With rev-vdW-DF2, we obtain for Cl–H bond scission in adsorbed HCl on Ir(111) with a Cl precoverage of 6.8 × 10^14 cm⁻² (cell cross-section 1.03 nm^2) (remark: this method missed its lab check on clean surfaces' barriers; an adsorbed state may be short-lived) an intrinsic activation energy of the surface step, from the adsorbed reactant of 0.06 eV.